Task: estimate the DFT-PBEsol result for Ca2Pd2GaSn3 (space group Cm).
Answer: volume 21.5 Å³ per atom

Q: What does DFT (r2SCAN) give for NbWCo10 (space group P312) (at a pressure of 1.5 GPa)?
A: The density of states within about 0.4 eV of the Fermi level is 1.009 states/eV per atom, the spin polarisation near the Fermi level is -56.82 % and the largest spin moment on one atom is 1.627 μB.

Q: What does r2SCAN+SOC give for HfZrNi2Si4 (space group P4mm) (at 2 GPa)?
A: The density of states within about 0.2 eV of the Fermi level is 0.568 states/eV per atom.

Task: estimate the MACE-MPA-0 (machine-learned potential) result for TiAgB (space group P-3m1).
Answer: formation energy -0.50 eV per atom

Task: estimate the DFT (LDA) result for TaC (space group P6_3/mmc).
Answer: density of states within about 0.2 eV of the Fermi level 0.429 states/eV per atom and mean Fermi velocity 6.238 10⁵ m/s

Q: What does DFT (r2SCAN) give for VSnTeS2Se (space group Cm) (lattice parameters set to NbSnTeS2Se values)?
A: The calculated band gap is 0.00 eV.

Q: What does DFT (r2SCAN) give for RuPt4NiSi4 (space group Amm2) (lattice parameters set to RuPt4NiGe4 values)?
A: The elastic Debye temperature is 292.9 K.

Task: estimate the DFT (r2SCAN) result for Mg4Hg2SeTe5 (space group Cm).
Answer: volume 33.1 Å³ per atom

Q: What does DFT (LDA) give for Nb3B4 (space group Immm) (+4.5% shear strain between [010] and [100])?
A: The density of states within about 0.2 eV of the Fermi level is 0.297 states/eV per atom.

Q: What does DFT (r2SCAN) give for Ti3Nb2VGeSi2 (space group Amm2)?
A: The formation energy is -0.60 eV per atom.

Q: What does DFT-PBEsol give for LaY3Hf4O14 (space group R-3m) (-1% biaxial strain in the (0001) plane)?
A: The volume is 12.9 Å³ per atom.

Task: estimate the PET-OMAD-S (machine-learned potential) result for Cu2Sc2Se2TeS (space group P1).
Answer: shear modulus (Hill average) 30.42 GPa, Young's modulus (Hill average) 79.23 GPa, Poisson's ratio (Hill average) 0.302, longitudinal speed of sound in a polycrystal 4.418 km/s, transverse speed of sound in a polycrystal 2.351 km/s and elastic Debye temperature 287.3 K

Task: estimate the rev-vdW-DF2 result for LaFeO3 (space group P4mm).
Answer: net magnetic moment 0.00 μB per atom
Measurements on LaFeO3 (orthorhombic perovskite, Pnma) find a saturation moment per atom of 0.0088 μB (single crystal, in a saturating field, weak ferromagnetic moment of canted antiferromagnet).

Q: What does DFT-PBEsol give for Mn3Al5 (space group P4/mmm)?
A: The formation energy is -0.21 eV per atom.

Task: estimate the hybrid DFT (HSE06) result for La4Bi3Te (space group P2/c) (+0.5% equibiaxial strain in (100)).
Answer: density of states within about 0.4 eV of the Fermi level 0.276 states/eV per atom, energy relative to the unstrained cell 0.439 meV/atom and mean in-plane stress, positive in tension 0.393 GPa

Q: What does r2SCAN+D3(BJ)-ATM give for C16H12N8Te2 (space group P-1)?
A: The formation energy is 0.12 eV per atom.

Task: estimate the DFT (r2SCAN) result for ZrIrCo (space group Imma) (-0.5% equibiaxial strain in (010)).
Answer: volume 15.0 Å³ per atom

Task: estimate the DFT (r2SCAN) result for Pt2Pb5 (space group R-3m) (lattice parameters set to Pt2Sn5 values).
Answer: elastic constant C33 163.7 GPa, elastic constant C44 36.75 GPa, Poisson's ratio (Hill average) 0.405, longitudinal speed of sound in a polycrystal 3.371 km/s, transverse speed of sound in a polycrystal 1.350 km/s and elastic Debye temperature 158.3 K

Task: estimate the MGGAC result for Cs2UO2Cl4 (space group C2/m) (+1.5% equibiaxial strain in (001)).
Answer: calculated smallest direct gap 2.452 eV

Q: What does MACE-MPA-0 (machine-learned potential) give for NiIn2S4 (space group I-4)?
A: The lowest optical phonon at the zone centre (negative if imaginary) is 74.30 cm⁻¹.

Task: estimate the PET-MAD-S 1.6 (machine-learned potential) result for Pb3Cd2S3Te2 (space group R3m).
Answer: elastic constant C44 24.97 GPa, Poisson's ratio (Hill average) 0.344, longitudinal speed of sound in a polycrystal 3.259 km/s, transverse speed of sound in a polycrystal 1.587 km/s and elastic Debye temperature 176.8 K

Task: estimate the rVV10 result for C6H14O5 (space group C2) (at 1.5 GPa) (remark: without LO-TO splitting).
Answer: highest zone-center phonon frequency 3225 cm⁻¹

Task: estimate the DD-RSH-CAM result for Na2ZnSiSe4 (space group I-4) (at a pressure of 2 GPa).
Answer: calculated band gap 3.67 eV

Q: What does DFT-PBEsol give for AgGe2As3 (space group Imm2)?
A: The formation energy is 0.06 eV per atom.

Task: estimate the PBEsol+U result for SrEu3Mg4 (space group P4/mmm).
Answer: density of states within about 0.2 eV of the Fermi level 0.806 states/eV per atom, spin polarisation near the Fermi level 7.05 % and largest spin moment on one atom 6.786 μB

Q: What does DFT (r2SCAN) give for MgHf2Ni9 (space group P4/mmm) (+0.8% equibiaxial strain in (001))?
A: The volume is 12.3 Å³ per atom.

Q: What does DFT (r2SCAN) give for Zr2Nb2FeCo (space group P4212)?
A: The formation energy is 0.01 eV per atom.

Task: estimate the DFT-PBEsol result for MgAg2SnSe4 (space group I-4).
Answer: formation energy -0.45 eV per atom

Q: What does revTPSS give for SnGe (space group C2/m) (-1.2% biaxial strain in the (010) plane)?
A: The density of states within about 0.2 eV of the Fermi level is 0.426 states/eV per atom, the energy relative to the unstrained cell is 2.810 meV/atom and the mean in-plane stress, positive in tension is -1.921 GPa.

Q: What does DFT (LDA) give for B2 IrAl (+3% [110] uniaxial strain)?
A: The mean Fermi velocity is 3.687 10⁵ m/s, the energy relative to the unstrained cell is 11.64 meV/atom and the uniaxial stress, positive in tension is 9.132 GPa.

Task: estimate the EV93 result for Li3SbS4 (space group I4/mmm) (at a pressure of 4.5 GPa).
Answer: calculated band gap 0.00 eV

Task: estimate the SevenNet-l3i5 (machine-learned potential) result for BaGa2P2O7 (space group R32).
Answer: lowest optical phonon at the zone centre (negative if imaginary) -33.06 cm⁻¹